DFT results

Within r²SCAN+U, NaO4V2 (Pmmn) (remark: the magnetic order is undecided) is found to have a magnetization M of 0.43 μ_B/atom.

CdNa4Pt4Sn (C2) was studied in r²SCAN, where its magnetization M equals 0.00 μ_B/atom.

Within HSE06, copper(I) telluride (P-3m1) is found to have a magnetization M of 0.00 μ_B/atom.

rubidium perchlorate (P4/nbm) was studied in r²SCAN, where its magnetization M equals 0.00 μ_B/atom.

Within r²SCAN0, silica (I2_12_12_1) is found to have a magnetization M of 0.00 μ_B/atom.

Within vdW-DF-cx, arsenic trisulfide (R3c) is found to have a magnetization M of 0.00 μ_B/atom.

zircon (ZrSiO4) was studied in r²SCAN, where its magnetization M equals 0.00 μ_B/atom.

PdSi2Se5 (Cm) was studied in optB86b-vdW, where its magnetization M equals 0.00 μ_B/atom.

Within r²SCAN+rVV10, Ca2IP (R-3m) is found to have a magnetization M of 0.00 μ_B/atom.

Within r²SCAN+U, NiO6Sr2Ta (Fm-3m) (remark: the magnetic order is undecided) is found to have a magnetization M of 0.10 μ_B/atom.

Within HSEsol, CsLaHfO4 (Pnma) is found to have a magnetization M of 0.00 μ_B/atom.

Within rev-vdW-DF2, H2IrTi2 (I4/mmm) is found to have a magnetization M of 0.00 μ_B/atom.